Computed values

formula & symmetry & system & method & remark & result \\
\hline
(100) cesium strontium bromide surface & Pnma, No. 62 & 16.8-Å-thick slab & GGA-PBEsol & - & CBM depth below vacuum 2.53 eV \\
In$_3$P$_2$Sb & P3m1, No. 156 & Si on the Sb site, 1-in-4 replacement & GGA-PBEsol & doubtful: the moment doesn't fit the electron count, so bands are partly filled on this k-mesh & total magnetization of the cell 0.642 μB; largest local spin magnetic moment μ$_{spin}$ 0.058 μB \\